Calculated properties

Q: What does LDA give for Ir₃In (space group Pm3̄m) (cell parameters taken from Pt₃In) (remark: without LO-TO splitting)?
A: The highest optical phonon frequency at Γ is 198 cm-1.

Q: What does r2SCAN give for NbPd₂ (space group Immm) ((100) in-plane biaxial strain of -2%) (remark: without LO-TO splitting)?
A: The highest optical phonon frequency at Γ is 212 cm-1.

Q: What does HSE06 give for BaCa₂O₃ (space group Immm) (remark: without LO-TO splitting)?
A: The highest optical phonon frequency at Γ is 397 cm-1.

Q: What does PBEsol give for HfZr₂Co₆Sn₃ (space group Immm) (remark: without LO-TO splitting)?
A: The highest optical phonon frequency at Γ is 233 cm-1.

Q: What does r2SCAN give for InAl₂As₂Sb (space group Pm) (remark: without LO-TO splitting)?
A: The highest optical phonon frequency at Γ is 354 cm-1.

Task: estimate the PBEsol result for HgCdS₂ (space group Cm) (remark: without LO-TO splitting).
Answer: highest optical phonon frequency at Γ 292 cm-1

Q: What does HSE06 give for Al₂InGa₂As₅ (space group Cm) (remark: without LO-TO splitting)?
A: The highest optical phonon frequency at Γ is 364 cm-1.

Q: What does PBEsol give for Ru₄GeSi₃ (space group R3) (P = 8 GPa) (remark: without LO-TO splitting)?
A: The highest optical phonon frequency at Γ is 452 cm-1.